Computed values

When one NH3 molecule in Si40C44H60 model of a-SiC:H at 42 at% H (at the minimum-energy site of one simulation cell, centre 2.28 Å from the closest atom of the guest-free glass, closest contact H···H = 1.97 Å) is calculated with r2SCAN on r2SCAN+rVV10 geometries (remark: not checked against measurements; the glass is a bond-switching model), the binding energy of the dissolved species in the host (free gas as zero, negative if bound) is 0.02 eV.
We ran RPBE on rescaled r2SCAN geometries on interstitial P in NiAl [Pm-3m] (most stable site, P taken from P2 gas) (remark: not checked against measurements) and found that its solution energy without ZPE correction is 3.04 eV and its heat of solution with the ZPE correction calculated in r2SCAN is 3.09 eV.
We ran r2SCAN+rVV10 on r2SCAN geometries on interstitially incorporated Pb in amorphous SiO2 (charge +2, Fermi level at the gap centre, ⟨lowest-energy site⟩ averaged over the simulation cells) (remark: not checked against measurements; a learned potential made the glass) and found that its incorporation energy with respect to bulk Pb is 1.95 eV and its solution energy relative to an isolated Pb atom is -1.15 eV.
When interstitially incorporated Cu in amorphous La2Si2O7 (for q = 0, averaged over cells with only the lowest-energy site of each counted) is calculated with HSE06 on r2SCAN geometries (remark: not checked against measurements; a learned potential made the glass; charge or spin leaves the guest in some cells), the solution energy relative to an isolated Cu atom is -0.65 eV.
When Cu_{N} in Ti2N [P42/mnm, tetragonal] is calculated with PBEsol on r2SCAN geometries (remark: not checked against measurements), the Cu impurity formation energy, referenced to bulk Cu and N2 is 7.40 eV.
When one triplet O2 molecule in amorphous Al2SiO5 (at one cell's lowest site, centred 2.38 Å from the nearest atom of the undisturbed glass, closest contact O to Al 2.54 Å) is calculated with rev-vdW-DF2 on r2SCAN+rVV10 geometries (remark: not checked against measurements; a learned potential made the glass; bonds of the glass change; the search can miss sites where the gas takes an electron or reacts; counted from a lower form of the glass), the binding energy of the dissolved species in the host (free gas as zero, negative if bound) is 0.39 eV.
We ran rev-vdW-DF2 on r2SCAN+rVV10 geometries on one H2 molecule in a-SiO2 (1 OH per 6 Si, Si36O75H6 supercell) (min.-energy site, 1 cell, d(center–nearest atom) = 3.18 Å in pristine glass, min. contact d(H···O) = 2.96 Å) (remark: not checked against measurements; the glass is a bond-switching model) and found that its binding energy of the dissolved species in the host (free gas as zero, negative if bound) is -0.14 eV.
We ran PBEsol on rescaled r2SCAN geometries on O_{i} in RuSi [Pm-3m, cubic] (lowest-energy site, O referenced to gas-phase O2) (remark: not checked against measurements) and found that its solution energy without ZPE correction is 1.61 eV and its heat of solution with the ZPE correction calculated in r2SCAN is 1.66 eV.
We ran r2SCAN+rVV10 on rescaled r2SCAN geometries on He_{i} in W [Im-3m, cubic] (preferred site, He with 4 neighboring W, referenced to gas-phase He) (remark: not checked against measurements) and found that its solution energy without ZPE correction is 6.47 eV and its heat of solution with the ZPE correction calculated in r2SCAN is 6.56 eV.
When Si_{Cu} in Cu [Fm-3m, cubic] is calculated with DFT (r2SCAN) (remark: not checked against measurements), the E_sol(Si) vs. bulk Si is -0.29 eV.
We ran DFT (r2SCAN) on interstitially incorporated Rh in amorphous Mo2C (geometry-optimized from the largest cavities, site average) (remark: not checked against measurements; a learned potential made the glass) and found that its incorporation energy with respect to bulk Rh is 0.73 eV.
When Fe_{Ti} in TiN [Fm-3m, cubic] (Δμi ≤ 0 and vacancy E_f ≥ 0 as the only bounds on the rich limits, no limits from other compounds) is calculated with DFT (r2SCAN) (remark: not checked against measurements), the E_sol(Fe), Ti-rich, μ_Fe = E_bulk(Fe) is 2.77 eV and the E_sol(Fe), N-rich, μ_Fe = E_bulk(Fe) is 0.55 eV.
We ran PBEsol on r2SCAN geometries on densified a-SiO2 with one extra Al atom (charge +3, Fermi level at the gap centre, ⟨lowest-energy site⟩ averaged over the simulation cells) (remark: not checked against measurements; the glass is a bond-switching model) and found that its incorporation energy with respect to bulk Al is 2.97 eV and its solution energy relative to an isolated Al atom is -0.84 eV.
When one CO molecule in amorphous Si46N32C26H28 (SiCN:H, [H] = 21 at.%) (min.-energy site, 1 cell, d(center–nearest atom) = 2.15 Å in pristine glass, min. contact d(O···H) = 2.08 Å) is calculated with r2SCAN+rVV10 (remark: not checked against measurements; the glass is a bond-switching model; for the intact gas, which may also react with the glass), the binding energy of the dissolved species in the host (free gas as zero, negative if bound) is 0.09 eV and the ΔZPE of dissolution is 0.05 eV.
We ran optB86b-vdW on r2SCAN geometries on Co_{Ni} in NiSi [Pnma, orthorhombic] (Δμi ≤ 0 and vacancy E_f ≥ 0 as the only bounds on the rich limits, no limits from other compounds) (remark: not checked against measurements) and found that its E_sol(Co), Ni-rich, μ_Co = E_bulk(Co) is -0.22 eV and its E_sol(Co), Si-rich, μ_Co = E_bulk(Co) is -1.20 eV.
We ran DFT (r2SCAN) on Ru_{Hf} in HfB2 [P6/mmm, hexagonal] (Δμi ≤ 0 and vacancy E_f ≥ 0 as the only bounds on the rich limits, no limits from other compounds) (remark: not checked against measurements; may not be converged with the cell's size) and found that its E_sol(Ru), Hf-rich, μ_Ru = E_bulk(Ru) is 4.65 eV and its E_sol(Ru), B-rich, μ_Ru = E_bulk(Ru) is 1.44 eV.
When a-SiOₓ, x = 1.75, with a single Cu interstitial (for q = 0, averaged over cells with only the lowest-energy site of each counted) is calculated with PBEsol on r2SCAN geometries (remark: not checked against measurements; the glass is a bond-switching model), the incorporation energy with respect to bulk Cu is 3.23 eV and the solution energy relative to an isolated Cu atom is -0.84 eV.
When the bound Cl–vacancy pair, with the vacancy on the Al site, in TiAl3 [I4/mmm, tetragonal] (lowest-energy Al site, Cl coordinated by 4 Ti and 8 Al, vacancy formation energy included, Cl referenced to Cl2 gas and Al to the pure element) is calculated with RPBE on rescaled r2SCAN geometries (remark: not checked against measurements), the solution energy without ZPE correction is 1.56 eV and the heat of solution with the ZPE correction calculated in r2SCAN is 1.58 eV.
When W_{Ta} in Ta2N [P-31m, trigonal] (Δμi ≤ 0 and vacancy E_f ≥ 0 as the only bounds on the rich limits, no limits from other compounds) is calculated with optB86b-vdW on r2SCAN geometries (remark: not checked against measurements), the E_sol(W), Ta-rich, μ_W = E_bulk(W) is 1.27 eV and the E_sol(W), N-rich, μ_W = E_bulk(W) is -0.28 eV.
We ran optB86b-vdW on r2SCAN geometries on Co_{B} in TiB2 [P6/mmm, hexagonal] (Δμi ≤ 0 and vacancy E_f ≥ 0 as the only bounds on the rich limits, no limits from other compounds) (remark: not checked against measurements; may not be converged with the cell's size) and found that its E_sol(Co), Ti-rich, μ_Co = E_bulk(Co) is 2.06 eV and its E_sol(Co), B-rich, μ_Co = E_bulk(Co) is 3.71 eV.
We ran RPBE on r2SCAN geometries on Li on Al's site in RuAl [Pm-3m] (rich limits set by the pure elements or spontaneous vacancies, ignoring other compounds) (remark: not checked against measurements) and found that its E_sol(Li), Ru-rich, μ_Li = E_bulk(Li) is 1.12 eV and its E_sol(Li), Al-rich, μ_Li = E_bulk(Li) is 2.39 eV.
We ran HSE06 on r2SCAN geometries on an extra Ga atom in hydrogenated amorphous silicon carbide (SiC:H) with 42% H (charge +1, Fermi level at the gap centre, ⟨lowest-energy site⟩ averaged over the simulation cells) (remark: not checked against measurements; the glass is a bond-switching model) and found that its solution energy relative to an isolated Ga atom is -0.53 eV.
We ran DFT (r2SCAN) on an extra Mo atom in amorphous La2O3 (charge +6, Fermi level at mid-gap, mean over cells' lowest sites) (remark: not checked against measurements; a learned potential made the glass; the glass settled further in some cells) and found that its incorporation energy with respect to bulk Mo is 0.30 eV and its solution energy relative to an isolated Mo atom is -5.31 eV.
We ran PBEsol on r2SCAN geometries on an interstitial Tl atom in amorphous hydrogenated silicon carbonitride, a-SiCN:H, containing 39 at.% H (charge +3, Fermi level at the gap centre, ⟨lowest-energy site⟩ averaged over the simulation cells) (remark: not checked against measurements; the glass is a bond-switching model) and found that its incorporation energy with respect to bulk Tl is 5.78 eV and its solution energy relative to an isolated Tl atom is 3.40 eV.